rubidium hexachloroplumbate (Fm-3m, cubic), gallium dopant on a lead site (GaPb), 1 in 4 / DFT-r2SCAN / a-axis lattice constant 10.19 Å / relative change in mean atomic volume -2.399 %
GeSi2C2Sn (I-4m2), neutral Ge vacancy, 54-atom cell / DFT-PBEsol / electronic DOS in a window of about ±0.4 eV centered on the Fermi energy 0.138 states/eV per atom
CoNiCu (P3m1, trigonal) / PET-OMat-S (machine-learned potential) / second-order elastic constant C44 62.95 GPa / ν (Hill average) 0.313 / polycrystalline longitudinal elastic wave velocity v_l 5.556 km/s / aggregate shear-wave velocity V_S 2.897 km/s / Debye characteristic temperature from elastic data 432.2 K
ordered Ge1.5Si1.5N4 (R-3m, rhombohedral), neutral vacant nitrogen site (VN) (next to 3 Ge and 1 Si), 28-atom cell, from the pure elements / PET-MAD-S 1.6 (machine-learned potential) / energy of formation 3.47 eV
ScZnInO4 (R3m, rhombohedral), neutral vacant scandium site (VSc), 28-atom cell, from the pure elements / MACE-MPA-0 (machine-learned potential) / energy of formation 11.34 eV
Cd2Zn3S3Te2 (R3m, rhombohedral), indium dopant on a cadmium site (InCd) (next to 1 S and 3 Te), 25% In / PBE+D3(BJ) (remark: doubtful) / total magnetic moment per cell 0.385 μ_B / largest atomic spin magnetic moment 0.112 μ_B
MnFePdNi (Ama2, orthorhombic), (100) face, 8.6 Å film / DFT-PBE / average nearest-neighbor distance ⟨d_NN⟩ 2.481 Å / slab thickness between the outermost nuclei 6.825 Å / smallest interatomic separation 2.421 Å
Hf2ZrCN (R3m, rhombohedral) / DFT-PBEsol / volume 14.4 Å³/atom
B31 nickel monosilicide, (100) face, 5.2 Å film / DFT (LDA) / electronic DOS in a window of about ±0.2 eV centered on the Fermi energy 0.728 states/eV per atom
La2C2IBr (Cm, monoclinic), 2D sheet, 1 layer / PBE+D3(BJ) / cleaving energy 0.25 J m-2
LaPd2Ge2 (I4/mmm), (100) surface, 6.6 Å film / DFT-PBE / electronic DOS in a window of about ±0.2 eV centered on the Fermi energy 0.890 states/eV per atom
K4Na4O2ICl3 (Amm2, orthorhombic) / DFT-r2SCAN / E_form -1.62 eV per atom
ordered Sn0.25Si0.25Ge0.5 (R3m, rhombohedral), (11-20) face, 4.1 Å film, hydrogen-capped / DFT-PBE / ionization energy 4.95 eV
hexagonal tungsten carbide, neutral vacant tungsten site (VW), under -3% of biaxial strain in the (0001) plane, 36-atom cell, C-rich / MACE-MPA-0 (machine-learned potential) / energy of formation 4.38 eV
SnGe5 (C2/m, monoclinic), arsenic dopant on a tin site (AsSn), 16.7% As / DFT-PBEsol / electronic DOS in a window of about ±0.4 eV centered on the Fermi energy 0.123 states/eV per atom
HfSn3Se8 (P2/m, monoclinic) / PBE+D3(BJ) / electronic DOS in a window of about ±0.4 eV centered on the Fermi energy 0.150 states/eV per atom